{"formula": "LaClAt2", "sg": "R3m", "xc": "WC", "theoretical smallest direct gap [eV]": 2.020}
{"formula": "Al3GaNAs3", "sg": "P3m1", "xc": "M06", "theoretical smallest direct gap [eV]": 0.864}